[TPSS] Sn2Si6C5Ge3 (P3m1) (remark: doubtful: it includes the strain energy of another functional's geometry): formation energy = 0.22 eV per atom
[rSCAN] CsCl-type CoSi (Pm-3m): formation energy = -0.30 eV per atom; vs lab value: CoSi (P213): formation enthalpy = -100 kJ/mol (298 K)
[r2SCAN+D3(BJ)] Na2La2Ti3O10 (I4/mmm): formation energy = -3.33 eV per atom
[DFT (PBEsol)] In5GaBi6 (P-4m2): formation energy = -0.01 eV per atom
[DFT (PBEsol)] ordered Ga0.75Al0.25As (Cm), 46% unlike-species pairs, Cm ordering: formation energy = -0.33 eV per atom
[MACE-MPA-0+D3(BJ) (machine-learned potential)] LaLuO3 (P2_1/m): formation energy = -3.75 eV per atom
[DFT (PBE)] CaPbZr2O6 (P4/mmm) (remark: doubtful: it includes the strain energy of another functional's geometry): formation energy = -2.78 eV per atom
[DFT (PBE)] ordered MoS1.25Se0.75 (Cm) (remark: doubtful: it includes the strain energy of another functional's geometry): formation energy = -0.88 eV per atom